Calculated properties

Ta7Nb9 [Pm-3m], neutral V_Nb defect (next to 8 Nb), Nb-rich limit, 32-atom supercell by r²SCAN → defect formation energy 2.53 eV
Li2SiSe2S [Cmc2_1] by PET-OMat-S+D3(BJ) (machine-learned potential) → shear modulus (Hill average) 13.68 GPa, Young's modulus (Hill average) 36.67 GPa, Poisson's ratio (Hill average) 0.340, longitudinal speed of sound in a polycrystal 4.278 km/s, transverse speed of sound in a polycrystal 2.107 km/s, elastic Debye temperature 256.0 K
Hf3TiSe8 [P-3m1], neutral Ti_i defect, 36-atom simulation cell, with respect to the elemental phases by r²SCAN+D3(BJ) → defect formation energy -0.74 eV
Y5GeTe4, (001) surface slab, approx. thickness 9 Å, La instead of the outermost Y by GGA-PBEsol → mean distance to the nearest neighbour 2.948 Å, height between the outermost atoms 6.649 Å, distance from a replaced site to the nearest atom of the rest of the film 2.877 Å
MgLa4Ru [F-43m] by HSE06 → theoretical gap between filled and empty levels 0.000 eV
NbW4S8Se2 [Cm], neutral S vacancy (site 1 of 8), 30-atom cell by optB88-vdW → density of states within about 0.4 eV of the Fermi level 0.299 states/eV per atom
SrAgCu [I-4m2], Mn_Cu defect, on 1 of 10 sublattice sites by r²SCAN → density of states within about 0.4 eV of the Fermi level 0.437 states/eV per atom, spin polarisation near the Fermi level -6.98 %, net spin moment of the cell 4.258 μB, largest spin moment on one atom 4.261 μB
AlB2(10-11) surface [P6/mmm], t_film = 10.2 Å by optB88-vdW → density of states within about 0.2 eV of the Fermi level 0.092 states/eV per atom
Mn5Fe3Co4Sn2Si2 [I-42m] by GGA-PBEsol → volume 11.7 Å³/atom
ZrNb2C3(010) surface [Immm], t_film = 6.8 Å by optB88-vdW → density of states within about 0.2 eV of the Fermi level 0.267 states/eV per atom
In7GaP6As2 [P3m1], Pb_In defect (site 7 of 7), on 1 of 21 sublattice sites by HSE06 (remark: doubtful) → substitution energy 1.77 eV
ScAgCr2O8 [I-4m2], neutral V_Cr defect (site 1 of 2), 36-atom simulation cell, with respect to the elemental phases by r²SCAN (remark: doubtful) → defect formation energy 10.01 eV
Ga3NPSb [C2], Te_Sb defect, on 1 of 5 sublattice sites by mTASK → density of states within about 0.4 eV of the Fermi level 0.107 states/eV per atom
Ag2GaS3(010) surface [Cc], t_film = 17.9 Å by HSE06 (remark: doubtful: it includes the strain energy of another functional's geometry) → surface energy 0.42 J/m2
Sc5RhAu4 [P4/mmm], neutral Sc-on-Au antisite (8-fold site), 40-atom cell by r²SCAN+SOC → density of states within about 0.4 eV of the Fermi level 0.713 states/eV per atom
Ge8S3Se4Te [Pm], neutral Se vacancy (site 4 of 4), 32-atom cell by B3LYP → theoretical widest gap near the Fermi level 1.191 eV, theoretical gap between filled and empty levels 1.191 eV
TlMnCl3 [Pnma] by GGA-PBEsol → net moment 1.00 μB/atom
Sr2Cu2Zn [Immm] by r²SCAN → energy of formation -0.10 eV/atom
Pd6Ag5Sn [P2/m] by r²SCAN → density of states within about 0.4 eV of the Fermi level 0.262 states/eV per atom
Ir5Pt(110) surface [P4/mmm], t_film = 3.8 Å by r²SCAN (remark: doubtful) → density of states within about 0.2 eV of the Fermi level 1.748 states/eV per atom
IrBiO4 [P2_1/c] by r²SCAN → energy of formation -1.01 eV/atom
Fe4Co3(0001) surface [R-3m], t_film = 17.0 Å by LDA → work function 4.27 eV
perovskite SrHfS3(100) surface, t_film = 3.5 Å by HISS+SOC → electron affinity 4.07 eV
TaPt [Pmma], (110) surface, 8.7 Å film by r²SCAN → mean distance to the nearest neighbour 2.659 Å, distance between the film's outermost nuclei 8.202 Å, shortest distance between two atoms 2.564 Å
PdAuNiSn2(11-20) surface [P3m1], t_film = 6.5 Å by GGA-PBEsol → work function 4.57 eV
Fe3Co4Pt [I4/mmm], neutral Fe-on-Co antisite, 32-atom cell by r²SCAN → mean outward shift of the defect site's first shell of neighbours 0.008 Å, largest shift of a host atom 0.042 Å
orthorhombic SrSnO3 [Pnma], Ba substituting for Sr, 1 in 8 by HSE06 (remark: doubtful: the cell isn't fully relaxed) → theoretical widest gap near the Fermi level 3.486 eV, theoretical gap between filled and empty levels 3.486 eV; vs observed: undoped SrSnO3 (perovskite, Pnma): optical gap = 4.06 eV
orthorhombic SiAs2 [Pbam], 2D form, 1-layer slab by PBEsol+D3 → ionization energy 5.31 eV
L10 NiPt [P4/mmm], Ga_Pt defect, on 1 of 16 sublattice sites by BEEF-vdW → density of states within about 0.4 eV of the Fermi level 1.392 states/eV per atom, spin polarisation near the Fermi level -36.33 %, net spin moment of the cell 14.62 μB, largest spin moment on one atom 0.670 μB
NbTeBr3 [P2/c] by PBEsol+DMFT → largest lasting moment of a d shell in the paramagnet 0.021 μB, largest instantaneous moment of a d shell 1.592 μB
Heusler MgPd2Sb by LDA (remark: doubtful: it includes the strain energy of another functional's geometry) → energy of formation -0.61 eV/atom
Ca2GeS4 [Fddd] by GGA-PBEsol → lowest optical phonon at the zone centre (negative if imaginary) 67.68 cm⁻¹